Computed values

crystal & system & functional & computed band gap [eV] \\
\hline
GeSe & sheet, +0.8% uniaxial strain along a shortest lattice vector & LDA & 0.9 \\